Simulation summary

layered hexagonal (held flat) GaN with Mg on 16.7% of the cation sites and Ti on 16.7% of the cation sites, clamped to the wurtzite phase's (0001) plane at +2% biaxial strain, one quasi-random Ga32Mg8Ti8N48 cell / DFT (LDA) (remark: not checked against measurements) / film energy relative to the wurtzite-type film: 254.4 meV per formula unit
planar-constrained hexagonal h-AlN with 8.33% of the cations replaced by Y, epitaxial constraint: wurtzite-phase (0001), biaxial strain +3%, single quasirandom configuration, Al44Y4N48 / DFT (LDA) (remark: not checked against measurements) / film energy relative to the wurtzite-type film: 172.4 meV per formula unit
layered hexagonal (held flat) AlN with Mg on 16.7% of the cation sites and Ti on 16.7% of the cation sites, clamped to the wurtzite phase's (0001) plane at -3% biaxial strain, one quasi-random Al32Mg8Ti8N48 cell / DFT-PBEsol (remark: not checked against measurements) / film energy relative to the wurtzite-type film: 460.3 meV per formula unit